Formula	Symmetry	Functional	Remark	Heat of formation [eV/atom]
ZnGa2Po4	I-42m, No. 121	r²SCAN	-	-0.27
Sr3Ga3Si2SbO14	P321	PBEsol+D3(BJ)	doubtful: it includes the strain energy of another functional's geometry	-2.63